First-principles data

AlSc₂YN₄ (space group Cmmm, no. 65) (+3.6% biaxial strain in the (010) plane) was studied in PET-OMat-S (machine-learned potential), where its mean atomic volume equals 12.0 Å^3/atom.